Within GGA-PBEsol, monolayer NbOCl2 in the NbOI2 structure (under -1% biaxial strain, relaxed from a polar initial structure) (remark: the same calculation in r2SCAN+rVV10 missed its lab check) is found to have a ferroelectric displacement of the metal cations along the M–O chain axis of 0.076 Å.